Within DFT (r2SCAN), IrInSn (space group F-43m) is found to have a color coordinate L* of 71, a CIELAB red-green coordinate a* of -1, a CIELAB b* of 1 and a CIE 1976 a,b chroma of 2.
Ag4ZnGa7 (space group P-3m1) was studied in DFT (r2SCAN), where its DOS at the Fermi level equals 0.29 per eV per atom.
Within hybrid DFT (HSE06), BaUO3 (space group Imma) is found to have a maximum absolute local magnetic moment on U (atomic-sphere integration) of 1.67 μ_B.
TiSnSe₄ (space group No. 12) was studied in r²SCAN+rVV10, where its ρλ product along the least favorable axis equals 78.6 ×10⁻¹⁶ Ω m².
Yb₂Pd₂In (space group No. 127) was studied in DFT (r2SCAN) (remark: metallic, and in good metals electrons carry most of the heat), where its K/μ equals 2.49, its speed of sound (longitudinal) equals 3.39 km s⁻¹, its transverse elastic wave velocity vt equals 1.73 km s⁻¹, its Debye velocity equals 1.94 km s⁻¹, its characteristic Debye temperature Θ equals 207 K and its κ_min equals 0.49 W/mK.
Within DFT (r2SCAN), Bi₂ZnS₄ (space group No. 12) is found to have a Bi 6s electron count per atom (filled states) of 1.9, a bismuth 6s band centre (filled states only, valence band top at zero) of -9.99 eV, a Bi 6p electron count per atom (filled states) of 2.2, a Zn 3d electron count per atom (filled states) of 10, a zinc 3d band centre (filled states only, valence band top at zero) of -6.32 eV and a S 3p electron count per atom (filled states) of 4.8.
Within DFT (r2SCAN), Pd₆Zn₂P (space group No. 189) is found to have a ρλ product along the least favorable axis of 16.3 ×10⁻¹⁶ Ω m².
Within DFT (r2SCAN), AgZnSb (space group No. 12) is found to have a reflectivity for light of wavelength 450 nm of 56 %, a reflectivity for light of wavelength 550 nm of 50 %, a reflectivity for light of wavelength 633 nm of 50 % and a reflectivity for light of wavelength 650 nm of 51 %.
Within r²SCAN+U, Na₂CoGeO₄ (space group No. 7) is found to have an effective density of states at the valence band edge at 300 K of 6.8e+20 cm^-3, a VB1–VB2 splitting in the spin channel of the VBM of 0.00 eV and an energy offset to the valence-band maximum of the other spin channel of 0.61 eV.
La₂RhAu₃ (space group No. 25) was studied in DFT (r2SCAN), where its imaginary dielectric function ε2 (interband only) at 3 eV equals 11 and its imaginary dielectric function ε2 (interband only) at 5 eV equals 7.2.
Ba3Mg3Ag8 (space group Immm) was studied in DFT (r2SCAN), where its Ba 5d partial density of states at the Fermi level per eV per Ba atom equals 0.80 and its Ag 4d partial density of states at the Fermi level per eV per Ag atom equals 0.030.
Within DFT (r2SCAN), Hf₂Cu₂Ga₃ (space group No. 63) is found to have a ħω_p of 3.10 eV, an rms electron group velocity at EF of 5.23 ×10⁵ m/s, a ρ0λ product of 28.4 ×10⁻¹⁶ Ω m², a lowest plasma frequency ωp of 2.43 eV, a largest principal plasma frequency of 3.93 eV and a product of resistivity and electron mean free path along the most favourable axis of 18.5 ×10⁻¹⁶ Ω m².
C8H6Cd2I4N4 (space group P21/c) was studied in r²SCAN+rVV10, where its average net Bader charge per Cd atom equals 1.01 e, its average net Bader charge per C atom equals 0.29 e, its average net Bader charge per N atom equals -0.75 e, its average net Bader charge per H atom equals 0.11 e and its average net Bader charge per I atom equals -0.51 e.
InNb₃S₆ (space group No. 193) was studied in DFT (r2SCAN), where its color coordinate L* equals 68, its CIELAB red-green coordinate a* equals -3, its CIELAB b* equals -3 and its CIE 1976 a,b chroma equals 4.
Within DFT (r2SCAN), W₂Rh₃Ir₃ (space group No. 38) is found to have an elastic shear modulus of 179 GPa, an E of 458 GPa, a Poisson's coefficient ν of 0.28, a D_calc of 18.3 g cm⁻³, a bulk modulus of elasticity of 348 GPa and an elastic anisotropy (universal index) of 0.07.
Ag₄MgF₇ (space group No. 12) was studied in DFT (r2SCAN), where its enthalpy of formation equals -1.83 eV atom⁻¹.